Computed values

crystal  space group  case  theory  remark  electron effective mass [electron masses]
magnesium boron nitride  P4/mmm  -  rSCAN  -  0.30
YGaF6  Fm-3m  -  DFT-LDA  -  0.60
C8H4N2S2  P2_1/c  -  PBEsol+D3(BJ)  doubtful  6.96
HfZrPdS6  P1  -1% biaxial strain in the (010) plane  HLE16  doubtful  0.86
LiLuRhSb  F-43m  on the lattice of LiScRhSb  r2SCAN+rVV10  -  0.37
AgSc4AlSe8  P-42m  +2.4% uniaxial strain along [100], other dimensions held  DFT (PBEsol)  -  1.98
BaPbHgO2Cl2  Cm  on the lattice of BaPbHgO2Br2  vdW-DF-C09  -  0.78
YAl2GaN4  Cmmm  on the lattice of ScAl2GaN4  HSE06 hybrid DFT  -  0.41
ordered Hf0.5Ti0.5O2  Pm  on the lattice of HfZrO4  DFT-LDA  doubtful  1.84
CaGaAsO  P6_3mc  -  DFT (PBEsol)  doubtful  0.13
C6H8Cl2N2Pd  P2/c  +2% biaxial strain in the (010) plane  rVV10  -  1.69
MgS  P3m1  -  WC  -  0.25